Computed values

Calculations on an O atom (of a hydroxyl; neighbours Ga at 1.88 Å (which has 4 O), In at 2.18 Å (6 O); H at 0.997 Å; 1.0 Å from the defect) at interstitial H (charge +1; as a hydroxyl; nearest metals Ga at 2.3 Å, In at 2.5 Å, In at 2.8 Å, In at 3.1 Å and Zn at 3.2 Å) in amorphous InGaZnO4 generated with a cooling rate of 3 K/ps with HSE06 ΔSCF on r2SCAN geometries (remark: a learned potential made the glass; without the cell's charged background, about 0.2 eV higher per unit of positive charge) yield an oxygen 1s core-level binding energy minus its mean value in the film without defects of 1.26 eV.